{"formula": "Pd2As", "sg": "P-62m", "case": "temperature: 300", "xc": "PET-OMAD, anharmonic (SCPH), on a structure that the potential relaxed and DFT didn't", "lowest static frequency in the superlattice at 300 K by SCPH in a learned potential [cm⁻¹]": 30, "static frequency of the softest mode that doubles the cell at 300 K by SCPH in a learned potential [cm⁻¹]": 30, "anharmonicity σ at 300 K by SCPH in a learned potential": 0.34, "vibrational free energy at 300 K by SCPH in a learned potential [meV per atom]": -43.8, "temperature from which it is stable by SCPH in a learned potential [K]": 0.0}
{"formula": "BKO4Si", "sg": "F-43m, #216", "case": "temperature: 300", "xc": "PET-MAD, anharmonic (SCPH), on a structure that the potential relaxed and DFT didn't", "lowest static frequency in the superlattice at 300 K by SCPH in a learned potential [cm⁻¹]": -60, "static frequency of the softest mode that doubles the cell at 300 K by SCPH in a learned potential [cm⁻¹]": -59, "anharmonicity σ at 300 K by SCPH in a learned potential": 0.26, "temperature from which it is stable by SCPH in a learned potential [K]": 790}
{"formula": "Rb2LiScSb2 (rubidium lithium scandium antimonide)", "sg": "P-4m2, #115", "case": "temperature: 300", "xc": "PET-MAD, anharmonic (SCPH), on a structure that the potential relaxed and DFT didn't", "lowest static frequency in the superlattice at 300 K by SCPH in a learned potential [cm⁻¹]": 24, "static frequency of the softest mode that doubles the cell at 300 K by SCPH in a learned potential [cm⁻¹]": 24, "static frequency of the lowest optical mode at Γ, if it's polar, at 300 K by SCPH in a learned potential [cm⁻¹]": 62, "anharmonicity σ at 300 K by SCPH in a learned potential": 0.22, "vibrational free energy at 300 K by SCPH in a learned potential [meV per atom]": -47.1, "temperature from which it is stable by SCPH in a learned potential [K]": 0.0}
{"formula": "KBiF6 (potassium bismuth fluoride)", "sg": "R-3, #148", "case": "temperature: 300", "xc": "PET-OMAD, anharmonic (SCPH) (on a structure that the potential relaxed and DFT didn't)", "lowest static frequency in the superlattice at 300 K by SCPH in a learned potential [cm⁻¹]": 5, "static frequency of the softest mode that doubles the cell at 300 K by SCPH in a learned potential [cm⁻¹]": 5, "anharmonicity σ at 300 K by SCPH in a learned potential": 0.35, "vibrational free energy at 300 K by SCPH in a learned potential [meV per atom]": -17.2}
{"formula": "CsCu3S2 (cesium copper sulfide)", "sg": "P-3m1, #164", "case": "temperature: 300", "xc": "PET-MAD, anharmonic (SCPH), on a structure that the potential relaxed and DFT didn't", "lowest static frequency in the superlattice at 300 K by SCPH in a learned potential [cm⁻¹]": 17, "static frequency of the softest mode that doubles the cell at 300 K by SCPH in a learned potential [cm⁻¹]": 24, "static frequency of the lowest optical mode at Γ, if it's polar, at 300 K by SCPH in a learned potential [cm⁻¹]": 55, "anharmonicity σ, with zero-point motion, at 300 K by SCPH in a learned potential": 0.29, "vibrational free energy at 300 K by SCPH in a learned potential [meV per atom]": -42.1, "temperature from which it is stable by SCPH in a learned potential [K]": 0.0}
{"formula": "Ga2PSb", "sg": "I-42d, #122", "case": "temperature: 300", "xc": "PET-MAD, anharmonic (SCPH), on a structure that the potential relaxed and DFT didn't", "lowest static frequency in the superlattice at 300 K by SCPH in a learned potential [cm⁻¹]": 42, "static frequency of the softest mode that doubles the cell at 300 K by SCPH in a learned potential [cm⁻¹]": 59, "static frequency of the lowest optical mode at Γ, if it's polar, at 300 K by SCPH in a learned potential [cm⁻¹]": 74, "anharmonicity σ at 300 K by SCPH in a learned potential": 0.18, "vibrational free energy at 300 K by SCPH in a learned potential [meV per atom]": -15.1, "temperature from which it is stable by SCPH in a learned potential [K]": 0.0}
{"formula": "GeI3Rb", "sg": "R-3c, #167", "case": "temperature: 300", "xc": "PET-OMAD, anharmonic (SCPH) (on a structure that the potential relaxed and DFT didn't)", "lowest static frequency in the superlattice at 300 K by SCPH in a learned potential [cm⁻¹]": -12, "static frequency of the softest mode that doubles the cell at 300 K by SCPH in a learned potential [cm⁻¹]": -6, "static frequency of the lowest optical mode at Γ, if it's polar, at 300 K by SCPH in a learned potential [cm⁻¹]": -12, "anharmonicity σ at 300 K by SCPH in a learned potential": 0.63}
{"formula": "perovskite H3PdSr", "case": "temperature: 300", "xc": "PET-MAD, anharmonic (SCPH), on a structure that the potential relaxed and DFT didn't", "lowest static frequency in the superlattice at 300 K by SCPH in a learned potential [cm⁻¹]": -342, "static frequency of the softest mode that doubles the cell at 300 K by SCPH in a learned potential [cm⁻¹]": -342, "anharmonicity σ, with zero-point motion, at 300 K by SCPH in a learned potential": 0.73, "anharmonicity σ, without zero-point motion, at 300 K by SCPH in a learned potential": 0.65}
{"formula": "F2La3Si3", "sg": "Cmcm, #63", "case": "temperature: 300", "xc": "PET-OMat, anharmonic (SCPH), on a structure that the potential relaxed and DFT didn't", "lowest static frequency in the superlattice at 300 K by SCPH in a learned potential [cm⁻¹]": 38, "static frequency of the softest mode that doubles the cell at 300 K by SCPH in a learned potential [cm⁻¹]": 87, "anharmonicity σ at 300 K by SCPH in a learned potential": 0.24, "vibrational free energy at 300 K by SCPH in a learned potential [meV per atom]": -14.2, "temperature from which it is stable by SCPH in a learned potential [K]": 0.0}
{"formula": "hexagonal AlCsF4", "case": "temperature: 300", "xc": "PET-MAD, anharmonic (SCPH), on a structure that the potential relaxed and DFT didn't", "lowest static frequency in the superlattice at 300 K by SCPH in a learned potential [cm⁻¹]": 32, "static frequency of the softest mode that doubles the cell at 300 K by SCPH in a learned potential [cm⁻¹]": 32, "anharmonicity σ at 300 K by SCPH in a learned potential": 0.25, "vibrational free energy at 300 K by SCPH in a learned potential [meV per atom]": 15.1, "temperature from which it is stable by SCPH in a learned potential [K]": 0.0}
{"formula": "CsSnI3 (cesium tin iodide)", "sg": "Pm-3m, #221", "case": "temperature: 300", "xc": "PET-OMAD, anharmonic (SCPH) (on a structure that the potential relaxed and DFT didn't)", "lowest static frequency in the superlattice at 300 K by SCPH in a learned potential [cm⁻¹]": -12, "static frequency of the softest mode that doubles the cell at 300 K by SCPH in a learned potential [cm⁻¹]": -12, "static frequency of the lowest optical mode at Γ, if it's polar, at 300 K by SCPH in a learned potential [cm⁻¹]": 23, "anharmonicity σ at 300 K by SCPH in a learned potential": 0.63, "temperature from which it is stable by SCPH in a learned potential [K]": 690}
{"formula": "CsK2O4P", "sg": "I-42m, #121", "case": "temperature: 300", "xc": "PET-OMAD, anharmonic (SCPH) (on a structure that the potential relaxed and DFT didn't)", "lowest static frequency in the superlattice at 300 K by SCPH in a learned potential [cm⁻¹]": -36, "static frequency of the softest mode that doubles the cell at 300 K by SCPH in a learned potential [cm⁻¹]": -36, "static frequency of the lowest optical mode at Γ, if it's polar, at 300 K by SCPH in a learned potential [cm⁻¹]": 37, "anharmonicity σ at 300 K by SCPH in a learned potential": 0.32}
{"formula": "CaCuCl3 (calcium copper chloride)", "sg": "C2/m, #12", "case": "temperature: 300", "xc": "PET-OMAD, anharmonic (SCPH) (on a structure that the potential relaxed and DFT didn't)", "lowest static frequency in the superlattice at 300 K by SCPH in a learned potential [cm⁻¹]": 10, "static frequency of the softest mode that doubles the cell at 300 K by SCPH in a learned potential [cm⁻¹]": 14, "anharmonicity σ at 300 K by SCPH in a learned potential": 0.42, "vibrational free energy at 300 K by SCPH in a learned potential [meV per atom]": -36.4, "temperature from which it is stable by SCPH in a learned potential [K]": 0.0}
{"formula": "La-Zn-Ga compound LaZn2Ga2", "sg": "I4/mmm, #139", "case": "temperature: 300", "xc": "PET-MAD, anharmonic (SCPH), on a structure that the potential relaxed and DFT didn't", "lowest static frequency in the superlattice at 300 K by SCPH in a learned potential [cm⁻¹]": 39, "static frequency of the softest mode that doubles the cell at 300 K by SCPH in a learned potential [cm⁻¹]": 46, "anharmonicity σ, with zero-point motion, at 300 K by SCPH in a learned potential": 0.27, "vibrational free energy at 300 K by SCPH in a learned potential [meV per atom]": -45.0, "temperature from which it is stable by SCPH in a learned potential [K]": 0.0, "anharmonicity σ, without zero-point motion, at 300 K by SCPH in a learned potential": 0.27}
{"formula": "O4SeTeY4", "sg": "P4/mmm, #123", "case": "temperature: 300", "xc": "PET-OMat, anharmonic (SCPH), on a structure that the potential relaxed and DFT didn't", "lowest static frequency in the superlattice at 300 K by SCPH in a learned potential [cm⁻¹]": -19, "static frequency of the softest mode that doubles the cell at 300 K by SCPH in a learned potential [cm⁻¹]": -19, "anharmonicity σ at 300 K by SCPH in a learned potential": 0.29}
{"formula": "AgPrCl4 (silver praseodymium chloride)", "sg": "P3, #143", "case": "temperature: 300", "xc": "PET-OMat, anharmonic (SCPH), on a structure that the potential relaxed and DFT didn't", "lowest static frequency in the superlattice at 300 K by SCPH in a learned potential [cm⁻¹]": -20, "static frequency of the softest mode that doubles the cell at 300 K by SCPH in a learned potential [cm⁻¹]": -20, "static frequency of the lowest optical mode at Γ, if it's polar, at 300 K by SCPH in a learned potential [cm⁻¹]": -17, "anharmonicity σ, with zero-point motion, at 300 K by SCPH in a learned potential": 0.42, "anharmonicity σ, without zero-point motion, at 300 K by SCPH in a learned potential": 0.43}
{"formula": "chalcopyrite ZnSnAs2", "sg": "I-42d", "case": "temperature: 300", "xc": "PET-MAD, anharmonic (SCPH), on a structure that the potential relaxed and DFT didn't", "lowest static frequency in the superlattice at 300 K by SCPH in a learned potential [cm⁻¹]": 37, "static frequency of the softest mode that doubles the cell at 300 K by SCPH in a learned potential [cm⁻¹]": 50, "static frequency of the lowest optical mode at Γ, if it's polar, at 300 K by SCPH in a learned potential [cm⁻¹]": 70, "anharmonicity σ at 300 K by SCPH in a learned potential": 0.19, "vibrational free energy at 300 K by SCPH in a learned potential [meV per atom]": -29.4, "temperature from which it is stable by SCPH in a learned potential [K]": 0.0}
{"formula": "AgCuI2", "sg": "P-4m2", "case": "temperature: 300", "xc": "PET-OMAD, anharmonic (SCPH) (on a structure that the potential relaxed and DFT didn't)", "lowest static frequency in the superlattice at 300 K by SCPH in a learned potential [cm⁻¹]": 16, "static frequency of the softest mode that doubles the cell at 300 K by SCPH in a learned potential [cm⁻¹]": 23, "static frequency of the lowest optical mode at Γ, if it's polar, at 300 K by SCPH in a learned potential [cm⁻¹]": 34, "anharmonicity σ at 300 K by SCPH in a learned potential": 0.42, "vibrational free energy at 300 K by SCPH in a learned potential [meV per atom]": -75.2, "temperature from which it is stable by SCPH in a learned potential [K]": 0.0}